Simulation summary

[RPBE + a wind-force scattering model] Ag (Fm-3m, no. 225), Re solute–vacancy exchange jump into a neighboring Ag site, jump distance 2.9 Å, fractional displacement (0, 0.5, 0.5) (remark: the same calculation in r2SCAN missed its lab check; the functionals differ widely; not relaxed in its magnetic state): electromigration wind-force coefficient K, Z*_wind × ρ, with j parallel to the jump vector (negative = force in the direction of electron flow) = -589 μΩ·cm
[PBEsol + a wind-force scattering model] CuAl (C2/m), jump of one host Al atom into a neighboring Al vacancy, 2.9 Å jump with fractional vector 0.25, 0, 0.01, from the 4i Al site whose nearest neighbor is Cu at 2.50 Å to an equivalent one, cell with β = 125° (remark: the same calculation in r2SCAN missed its lab check): electromigration wind-force coefficient K, Z*_wind × ρ, with j parallel to the jump vector (negative = force in the direction of electron flow) = -60 μΩ·cm